Calculated properties

With r2SCAN+U, we obtain for Sr3LaFe2O8 [Amm2] a distance to the convex hull of 7 meV/atom and a density of 5.68 g cm⁻³.